Computed values

Zn3CdSe3Te in Pmm2 by Stillinger-Weber (force field) (remark: without LO-TO splitting) → highest zone-center phonon frequency 319 cm-1
Ga2Na2Se3Te in C2 by HSE (remark: without LO-TO splitting) → highest zone-center phonon frequency 249 cm-1